DFT-r2SCAN predicts that trigonal MoTiS3Se [P3m1, #156] (remark: doubtful) has a density of states within about 0.4 eV of the Fermi energy of 0.239 states/eV per atom.

DFT-PBE predicts that neutral carbon in an interstitial position in triclinic Al10CuTa [P-1, #2] (36-atom cell) has a density of states within about 0.4 eV of the Fermi energy of 0.400 states/eV per atom.

DFT-r2SCAN gives neutral tin on the selenium site (site 3 of 3) in trigonal PtSnSSe3 [P3m1, #156] (24-atom cell, from the pure elements) (remark: doubtful: it includes the strain energy of another functional's geometry) a formation enthalpy of 0.7 eV.

DFT-PBEsol predicts that a neutral vacant hafnium site (site 1 of 2) in monoclinic GeHf3O8 [C2, #5] (24-atom cell) has a total spin moment per cell of 2 μB and a largest atomic spin magnetic moment of 0.289 μB.

r2SCAN+rVV10 gives a 2D sheet of trigonal PtS2 (platinum disulphide) [P-3m1, #164] (4 layers) an ionization energy of 5.5 eV.

PET-MAD-S 1.6 (machine-learned potential) predicts that trigonal ordered InP0.5Sb0.5 [P3m1, #156] has a single-crystal elastic constant C44 of 19.15 GPa, a polycrystalline Poisson's ratio ν (Hill average) of 0.303, a hardness (Vickers, empirical estimate) of 3.523 GPa, a polycrystalline longitudinal sound velocity of 3.960 km s⁻¹, a vt (polycrystal) of 2.104 km s⁻¹ and a ΘD (elastic) of 225.0 K.

LAK predicts that a nickel atom occupying a palladium lattice site (13-fold site) in orthorhombic Pd2CoIrAs2 [Pmn2_1, #31] (25% Ni) has a density of states within about 0.4 eV of the Fermi energy of 0.402 states/eV per atom.

DFT (LDA) gives hexagonal IrRu [P-6m2, #187] a density of states within about 0.2 eV of the Fermi energy of 0.915 states/eV per atom and a mean Fermi velocity ⟨vF⟩ of 5.396 10⁵ m/s.

DFT-PBEsol gives a neutral Hf-on-Ba antisite in Ba2HfZrO6 [P4/mmm] (30-atom cell) (remark: doubtful: the moment doesn't fit the electron count, so bands are partly filled on this k-mesh) a total spin moment per cell of 0.999 μB and a largest atomic spin magnetic moment of 0.491 μB.

PET-OMat-S (machine-learned potential) predicts that orthorhombic MoTi [Cmme, #67] has a formation energy of 0.0 eV atom⁻¹.

MACE-MPA-0 (machine-learned potential) gives the (110) surface of Rh2CdPb3 [Fmm2] (10.0 Å film) a surface energy of 0.6 J/m2.

PBE+D3(BJ) predicts that Sb substituting for Te in Ga4TeSeS2 [P3m1] (1 in 4) has a lattice constant a of 3.743 angstrom, a c lattice constant of 15.91 angstrom, a ⟨d⟩ from the doped site to its 3 NNs of 2.644 angstrom and a change in average atomic volume of -0.854 %.